{"formula": "ordered In0.75Ga0.25P", "sg": "P-4m2", "xc": "DFT (PBEsol)", "remark": "without LO-TO splitting", "highest optical phonon frequency at Γ [cm^-1]": 342}
{"formula": "Mn4Al3Si (manganese aluminum silicide)", "sg": "P4/mmm", "case": "+2.25% biaxial strain in the (001) plane", "xc": "DFT (PBEsol)", "remark": "without LO-TO splitting", "highest optical phonon frequency at Γ [cm^-1]": 356}